| Formula | Space group | Case | Method | Remark | Result |
|---|---|---|---|---|---|
| Cs2NaCoF6 | Fm-3m, #225 | -1.5% [111] uniaxial strain, lateral dimensions fixed | PBEsol | doubtful: the average over energy may be far from the value at the Fermi level itself, and can even change the other way | density of states within about 0.2 eV of the Fermi level 0.747 states/eV per atom |
| SbBP2 | P3m1, #156 | - | LDA (VWN) | - | density of states within about 0.2 eV of the Fermi level 0.391 states/eV per atom; mean Fermi velocity 7.283 10⁵ m/s |